PET-OMat-S (machine-learned potential) predicts that Sc7GaN8 in Cmmm has a bulk modulus B of 194 GPa.
PET-MAD-S 1.6+D3(BJ) (machine-learned potential) gives Cu2CdSiSe2Te2 in #42 a bulk modulus B of 59 GPa.
PET-MAD-S 1.6+D3(BJ) (machine-learned potential) predicts that InGa3Te10 in Cm has a bulk modulus B of 18 GPa.
Stillinger-Weber (force field) predicts that Cd4HgZnTe6 in #156 has a bulk modulus B of 45 GPa.
GGA-PBEsol gives SrMgPO4F in #15 a bulk modulus B of 94 GPa.
GGA-PBEsol gives HfSnGe2O8 in #12 a bulk modulus B of 218 GPa.
SevenNet-l3i5+D3(BJ) (machine-learned potential) predicts that InGaAlP2As in #8 has a bulk modulus B of 68 GPa.
PET-MAD-S 1.6 (machine-learned potential) predicts that ordered Hg0.125Zn0.875Te in #156 has a bulk modulus B of 46 GPa.
GGA-PBEsol gives In2SeBr6 in #87 a bulk modulus B of 19 GPa.
GGA-PBEsol gives YAg2Si2 in #139 a bulk modulus B of 113 GPa.
r2SCAN+rVV10 gives ordered SnWS1.5Se2.5 in #6 a bulk modulus B of 38 GPa.
GGA-PBEsol gives RbAuI2 in P63/mmc a bulk modulus B of 7 GPa.
GGA-PBEsol gives BeCdGe2Bi4 in #82 a bulk modulus B of 44 GPa.
PET-OMat-S+D3(BJ) (machine-learned potential) gives MgZn2In2Se6 in #1 a bulk modulus B of 39 GPa.
MACE-MPA-0 (machine-learned potential) gives ordered Mg0.8Zn0.2S0.4Te0.4Se0.2 in #8 a bulk modulus B of 45 GPa.
When CuInSe2 (chalcopyrite, I-42d) is measured, the bulk modulus is 62 GPa. GGA-PBEsol predicts that copper indium selenide in #156 has a bulk modulus B of 60 GPa.
GGA-PBEsol predicts that GaNbO4 in I-4 (remark: doubtful) has a bulk modulus B of 57 GPa.
HSE gives W3Rh in #223 a bulk modulus B of 320 GPa.
LDA gives CaNiC2 in #38 a bulk modulus B of 134 GPa.
GGA-PBEsol gives Ti2NbCoIr2Al6 in #38 a bulk modulus B of 164 GPa.
PET-OMat-S+D3(BJ) (machine-learned potential) gives MgVI4 in #166 a bulk modulus B of 20 GPa.
HSE03 predicts that Hf2Nb3V3S12 in #1 has a bulk modulus B of 53 GPa.
GGA-PBEsol predicts that TiPtNiAl in F-43m has a bulk modulus B of 193 GPa.
PET-MAD-S 1.6 (machine-learned potential) gives ordered Mg0.25Cd0.5Zn0.25Se in #156 a bulk modulus B of 50 GPa.
GGA-PBEsol predicts that ordered Zr2BSn0.5Ge0.5 in #187 has a bulk modulus B of 124 GPa.
PET-OMAD-S (machine-learned potential) predicts that Hf3C2N in #139 has a bulk modulus B of 242 GPa.
PET-OMat-S (machine-learned potential) gives pseudobrookite-type Sc2TiO5 a bulk modulus B of 159 GPa.
GGA-PBEsol predicts that Cu2CdGeS2Se2 in #42 has a bulk modulus B of 73 GPa.
PET-OMAD-S (machine-learned potential) predicts that TiNb2Pt in Ama2 has a bulk modulus B of 181 GPa.
SevenNet-l3i5 (machine-learned potential) gives LuHfN in P-6m2 a bulk modulus B of 109 GPa.
GGA-PBEsol predicts that ordered In0.6Al0.2Ga0.2Sb in #8 has a bulk modulus B of 46 GPa.
PET-OMat-S (machine-learned potential) gives Ag2ZnSnS2Se2 in Fmm2 a bulk modulus B of 50 GPa.